Simulation summary

- S8TaTi2V (#35): HSE06 maximum atom-resolved spin moment 1.656 μB
- As3Sb (Pm), +0.8% uniaxial strain along [001]: PBEsol strain averaged over the two transverse directions -0.044 %
- Zr3As (P63/mmc): PBEsol near-Fermi-level density of states (DOS, window half-width ≈ 0.2 eV) 1.056 states/eV per atom
- O9Pb3SnZr2 (#123), at 3 GPa: r2SCAN cell length a 4.121 Å, unit cell dimension c 12.29 Å, mass density 8.489 g/cm3, mean nearest-neighbor separation 2.214 Å
- AlGaSb2 (#6), under uniaxial strain of -0.8% in the [010] direction: CHGNet 0.3.0 (machine-learned potential) E(ε) − E(0) 0.110 meV atom⁻¹, uniaxial stress (+ tensile, − compressive) -0.156 GPa
- AlCu2GaS4 (#82), biaxial ε∥ = +0.75%, (001) plane: PBE cell length a 5.413 Å, unit cell dimension c 10.53 Å, mass density 3.789 g/cm3, mean nearest-neighbor separation 2.307 Å, shortest S nearest-neighbour distance 2.291 Å, longest S bond length in the first coordination shell 2.338 Å
- InSbSe2Te (#160): LDA (VWN) (remark: doubtful: the gap is so narrow that the bands may be inverted) electron effective mass m* 0.19 m0
- AgBr2Na (#123): PBEsol lowest zone-centre optic mode frequency (negative when imaginary) 35.13 cm-1, mean high-frequency relative permittivity 4.689, isotropically averaged refractive index n(λ → ∞) 2.166, linear birefringence (e-ray index minus o-ray index) 0.005